Simulation summary

Within r2SCAN-D4//ωB97X-D3(BJ), the gas-phase dissociation nOctSH → CH3CH2CH2CH2CH2CH2CH2CHSH + H (parent molecule: 1-octanethiol) (remark: not checked against measurements) is found to have a ΔE_diss(0 K) of 3.72 eV.

Within ωB97M-V/C-PCM//B3LYP-D4, the aqueous cleavage of the Ga-P bond of Ga(OH)2(H2O)-PH2 (a cluster model of GaP) by HF (2 further explicit waters, etchant at 1 mol/L, a path on which the metal first binds the new group) (remark: this method missed its lab check; the change with temperature is unreliable; the metal has fewer neighbors than in many solids, so may react far more easily than its film; the metal may hold too few waters; ωB97M-V's barriers on metals are below measured ones) is found to have a log10(k_Eyring/s⁻¹) per bond at 80 °C with 1 mol/L etchant of 2.7.